Computed values

Compound; Case; Functional; Restoring force on TiO at 170.93 fs [eV/Å]
initially bare TiN(100), then modified (N replaced by 2 O: 1.4 per nm²); recoil ejection of TiO from the surface, kick along the outward normal to the group TiO as a whole, which has 4 Ti-N and 1 Ti-O bonds to the surface and whose Ti lies 1.65 Å below the highest atom, 0.71 nm² cell at 0 K, one trajectory after a recoil of 7.51 eV; r2SCAN molecular dynamics; 0.26